Simulation summary

Ga$_{3}$VO$_{7}$ in R3m, #160 / r2SCAN meta-GGA / formation enthalpy -2.2 eV/atom
CuMn$_{2}$S$_{4}$ in Fd$\bar{3}$m, #227 / r2SCAN meta-GGA / formation enthalpy -0.8 eV/atom
4H-BaMnO3 in P63/mmc / r²SCAN+U / formation enthalpy -2.5 eV/atom
Ni$_{8}$GeSi$_{2}$ in Immm, #71 / r2SCAN meta-GGA / formation enthalpy -0.4 eV/atom
NiAuSn in P6$_{3}$/mmc, #194 / r²SCAN+rVV10 / formation enthalpy 0.0 eV/atom
Cu$_{3}$Zn in P$\bar{6}$m2, #187 / r2SCAN meta-GGA / formation enthalpy 0.0 eV/atom; vs lab value: Cu3Zn (phase not stated): formation enthalpy = -30.1 kJ/mol (298 K)
K$_{2}$NiO$_{2}$ in I4/mmm, #139 / r²SCAN+U / formation enthalpy -1.3 eV/atom
Cu$_{2}$ZnGeTeS$_{3}$ in Cm, #8 / r2SCAN meta-GGA / formation enthalpy -0.4 eV/atom
Nb$_{4}$FeP in P4/mcc, #124 / GGA-PBEsol / formation enthalpy -0.4 eV/atom
Ba$_{3}$Y$_{4}$O$_{9}$ in R$\bar{3}$m, #166 / r²SCAN+rVV10 / formation enthalpy -3.5 eV/atom
EuScGe in I4/mmm, #139 / r2SCAN meta-GGA / formation enthalpy -0.8 eV/atom
thorium dioxide in Fm$\bar{3}$m, #225 / r2SCAN meta-GGA / formation enthalpy -4.2 eV/atom; vs lab value: formation enthalpy = -293.2 kcal/mol (face-centered cubic, 298 K)
SrFe$_{2}$O$_{4}$ in P2$_{1}$/c, #14 / r²SCAN+U / formation enthalpy -2.2 eV/atom
Cs$_{3}$AuSn$_{4}$ in Pmmn, #59 / r2SCAN meta-GGA / formation enthalpy -0.4 eV/atom
BaMg$_{5}$Hg$_{2}$ in Immm, #71 / r2SCAN meta-GGA / formation enthalpy -0.3 eV/atom
RbCuMnSe$_{2}$ in I$\bar{4}$m2, #119 / r2SCAN meta-GGA / formation enthalpy -1.0 eV/atom